Simulation summary

At the SevenNet-0 (machine-learned potential) level, Mn2Fe4Ga2C (space group #123) shows a bulk modulus of 161 GPa. At the GGA-PBEsol level, a (11-20)-oriented surface of AlGeP (space group #156) (t_film = 3.9 Å) shows an electron affinity of 4.2 eV. According to PET-MAD-S 1.6 (machine-learned potential), a (100)-oriented surface of Cd2ZnTe3 (space group #5) (t_film = 6.7 Å) has a surface energy of 0.3 J/m². According to PET-OMat-S (machine-learned potential), V2IrC (space group #194) has a shear modulus (Hill average) of 139.1 GPa, a Young's modulus (Hill average) of 354.8 GPa, an elastic constant C11 of 455.6 GPa, an elastic constant C12 of 141.0 GPa, an elastic constant C13 of 168.8 GPa and an elastic constant C33 of 502.9 GPa.